LaRhIn (P-62m): theory against experiment

Lattice constant c: calculated: GGA-PBE 4.144 Å; r²SCAN 4.13 Å | lab: 4.129 Å (Fe2P type)
Lattice constant a: calculated: GGA-PBE 7.694 Å; r²SCAN 7.648 Å | lab: 7.61 Å (Fe2P type)